{"compound": "trigonal PtSnZrS6", "space_group": "P3m1", "system": "[11-20], [1-100] shear strain component = +1.5%", "method": "rVV10", "energy relative to the unstrained cell [meV/atom]": 0.813, "shear stress [GPa]": 0.792}
{"compound": "trigonal Al3InSbAs3", "space_group": "P3m1", "system": "+1.5% equibiaxial strain in (10-10)", "method": "N12", "energy relative to the unstrained cell [meV/atom]": 4.359, "mean in-plane stress, positive in tension [GPa]": 1.870}
{"compound": "rhombohedral Al3YO6", "space_group": "R3", "system": "+2.25% [0001] uniaxial strain", "method": "PET-OMAD-S (machine-learned potential)", "energy relative to the unstrained cell [meV/atom]": 4.322, "uniaxial stress, positive in tension [GPa]": 6.316}
{"compound": "rhombohedral CdBa2TeO6", "space_group": "R-3", "system": "+3.6% equibiaxial strain in (0001)", "method": "GGA-PBEsol", "energy relative to the unstrained cell [meV/atom]": 22.68, "mean in-plane stress, positive in tension [GPa]": 6.747}